reaction N2H4* → 2 NH2* on Ru(10-15) precovered with 1.2 chd per nm², 1.69 nm² cell, chd: 1,3-cyclohexadiene; optB88-vdW//rev-vdW-DF2 (remark: the same calculation in rev-vdW-DF2 missed its lab check on clean surfaces' barriers; the clean surface's cell may differ in width); ETS(covered) − ETS(clean), both relative to the gas phase 0.32 eV
the reaction Ir(CH2CHCH2)(CO)3* → Ir(CH2CHCH2)(CO)2* + CO* on Ir(111) precovered with 5.6 NH per nm², 1.61 nm² cell; optB88-vdW//rev-vdW-DF2 (remark: the same calculation in rev-vdW-DF2 missed its lab check on clean surfaces' barriers; the layer has a lower arrangement that the search missed; the layer rearranges into a higher form than its reference, and a lower one may exist; the search may have missed a lower arrangement of the layer; the clean surface's value is doubtful; it binds differently on the clean surface); ETS(covered) − ETS(clean), both relative to the gas phase 1.03 eV
Ta(CH3O)4* → Ta(CH3O)3* + CH3O* on O-precovered, Al-terminated Al3Ta(110) (10.8 O/nm²), in-plane cell area 1.4 nm²; RPBE//rev-vdW-DF2 (remark: the layer has a lower arrangement that the search missed; the barrier may be too high, as the path starts above the reactants' lowest state; the saddle has no imaginary mode on a rigid slab; the surface itself rearranges; counts from the reactant's rearranged layer; the barrier may be too low, as DFT didn't follow the whole path); ETS(covered) − ETS(clean), both relative to the gas phase 0.19 eV
reaction Rh(acac)(cod)* → Rh(acac)* + cod* on Rh(111) precovered with 1.3 acac per nm², 1.57 nm² cell, acac: acetylacetonate, cod: 1,5-cyclooctadiene; RPBE//rev-vdW-DF2 (remark: the clean surface's value is doubtful; it binds differently on the clean surface); ETS(covered) − ETS(clean), both relative to the gas phase 1.08 eV
reaction Sc(Me-amd)Cp2* → Sc(CH3NC(CH3)NCH2)Cp2* + H* on Al/Sc-terminated Al3Sc(111) precovered with 3.4 C2H5 per nm², 2.03 nm² cell, Me-amd: N,N'-dimethylacetamidinate; r2SCAN+rVV10//rev-vdW-DF2 (remark: the same calculation in rev-vdW-DF2 missed its lab check on clean surfaces' barriers; it binds differently on the clean surface); ETS(covered) − ETS(clean), both relative to the gas phase 0.60 eV
loss of one Br atom from adsorbed MoO2Br2 to the Mo(321) surface, leaving MoO2Br* and Br*, at a CH3 precoverage of 7.2 per nm², in-plane cell area 1.11 nm²; optB88-vdW//rev-vdW-DF2 (remark: the same calculation in rev-vdW-DF2 missed its lab check on clean surfaces' barriers; the layer rearranges into a higher form than its reference, and a lower one may exist; the search may have missed a lower arrangement of the layer; the clean surface's value is doubtful; further bonds break past the saddle); ETS(covered) − ETS(clean), both relative to the gas phase 3.41 eV
reaction Ru(dmbd)(CO)3* → Ru(CO)3* + dmbd* on Al-terminated RuAl(100) precovered with 1.9 CH3CH(CH2)CH3 per nm², 1.61 nm² cell, dmbd: 2,3-dimethylbutadiene; r2SCAN+rVV10//rev-vdW-DF2 (remark: the same calculation in rev-vdW-DF2 missed its lab check on clean surfaces' barriers; DFT didn't follow the whole path; the clean surface's value is doubtful); ETS(covered) − ETS(clean), both relative to the gas phase -0.18 eV
MoBr4* → MoBr3* + Br* on Cl-precovered, Si-terminated tetragonal MoSi2(112) (8.1 Cl/nm²), in-plane cell area 1.24 nm²; rev-vdW-DF2 (remark: this method missed its lab check on clean surfaces' barriers; the layer has a lower arrangement that the search missed; the saddle has no imaginary mode on a rigid slab; the surface itself rearranges; the layer rearranges into a higher form than its reference, and a lower one may exist; may include a further rebuilding of the surface; it binds differently on the clean surface); ETS(covered) − ETS(clean), both relative to the gas phase 3.65 eV